Calculated properties

- FePt2Ni (Pmmm): LDA net moment 0.94 μB/atom
- Ta2O5 (Pbam): r2SCAN lattice constant c 3.569 Å
- YAl3P2N2 (Cm): MACE-MPA-0 (machine-learned potential) bulk modulus 91 GPa
- CuBiOTe (P4/nmm), (100)-oriented surface, 8.0 Å film: PBE+D3(BJ) (remark: doubtful: the gap is so narrow that the bands may be crossed or inverted) theoretical smallest direct gap 0.259 eV
- W3MoSi8 (Cmmm), (010)-oriented surface, 11.7 Å film: PBEsol surface energy 2.77 J/m2
- GeBi2Te4 (R-3m), isolated sheet, 2 layers: HSE06 electron affinity 4.13 eV
- SnO, isolated sheet: r2SCAN+D3(BJ) ionization energy 5.78 eV
- Al3GaSb3Bi (Pmm2), Sn substituting for Al (next to 1 Bi and 3 Sb), 1 in 12: PBEsol (remark: doubtful) substitution energy 0.56 eV
- CdHgSSe (R3m), (11-20)-oriented surface, 4.2 Å film: revPBE+D3(BJ) electron affinity 3.99 eV
- Ga3As2Sb (P3m1): PBEsol (remark: doubtful: it includes the strain energy of another functional's geometry) energy of formation -0.21 eV/atom
- PdNiGeSi (Pmn21), (100)-oriented surface, 3.4 Å film: PBEsol mean distance to the nearest neighbour 2.243 Å, distance between the film's outermost nuclei 2.232 Å, shortest distance between two atoms 2.166 Å
- HgTe, (110)-oriented film, about 7 Å thick, with S for the outermost Te: PBE ionization energy 5.58 eV
- LuScTa2O8 (C2), neutral O vacancy (site 2 of 4), 24-atom cell, from the pure elements: r2SCAN defect formation energy 6.16 eV
- HfVO4 (Pmc21): PBE energy of formation -2.88 eV/atom
- Cu2SeBr (R3m): PBEsol energy of formation -0.24 eV/atom
- rosiaite-type CaSb2O6, (11-20)-oriented surface, 10.5 Å film: PBE+D3 electron affinity 5.32 eV
- A-La2O3, strontium-on-lanthanum substitution, 16.7% Sr: PBEsol (remark: doubtful) net spin moment of the cell 1 μB
- SnSiO4 (P-421m): PW91 (remark: doubtful: it includes the strain energy of another functional's geometry) energy of formation -2.03 eV/atom
- InGaAsSb (R3m): PET-OMAD-S (machine-learned potential) volume 28.6 Å³/atom
- cubic GaAs, neutral arsenic vacancy, 32-atom cell: LDA (remark: doubtful) net spin moment of the cell 0.001 μB, largest spin moment on one atom 0.000 μB
- SrAgNiAs2 (I-4m2), neutral arsenic antisite on the silver site, under +2% of biaxial strain in the (001) plane, 25-atom cell, from the pure elements: PBE (remark: doubtful: it includes the strain energy of another functional's geometry) defect formation energy 1.01 eV
- CdGeN2 (P3m1): PBEsol bulk modulus 129 GPa
- 1T-PtTe2, neutral native platinum interstitial, 27-atom cell, Te-rich: PBE (remark: doubtful: it includes the strain energy of another functional's geometry) defect formation energy 2.77 eV
- SnGe7SSe5Te2 (Pm): optB88-vdW hole mass (harmonic mean over directions) 0.468 m_e, energy of mixing from Ge8SSe5Te2 and Sn8SSe5Te2 in the Pm structure 1.997 meV/atom
- beta-SnTe, (001)-oriented surface, 6.3 Å film: PET-OMat-S (machine-learned potential) surface energy 0.09 J/m2
- AlNbO4 (Pbcn), (010)-oriented surface, 16.9 Å film: PBE0 theoretical band gap 4.94 eV
- Ge2Hf3SiN8 (Pm): PBE (remark: doubtful) hole mass (harmonic mean over directions) 1.476 m_e
- TiCoSb (R3m), neutral cobalt antisite on the antimony site, under -2% of biaxial strain in the (111) plane (on the ordered crystal's own axes), 24-atom cell: PBEsol (remark: doubtful: the moment doesn't fit the electron count, so bands are partly filled on this k-mesh) net spin moment of the cell 1.482 μB, largest spin moment on one atom 1.340 μB
- NbW2SnS8 (P-6m2), tellurium-on-sulfur substitution (site 2 of 4), 1 in 24: r2SCAN+rVV10 lattice constant a 3.322 Å, lattice constant c 25.02 Å, mean distance from the doped site to its 3 nearest neighbours 2.791 Å, change in volume per atom 2.163 %
- AgCu2Cl3 (I-4m2), (100) surface, 3.8 Å film: PBEsol theoretical smallest direct gap 1.165 eV
- BaCd2P2 (P-3m1), (11-20)-oriented surface, 8.9 Å film: PBEsol (remark: doubtful: it includes the strain energy of another functional's geometry) surface energy 0.66 J/m2
- TiTaCN (R3m), (11-20) surface, 7.7 Å film: PBE work function 3.27 eV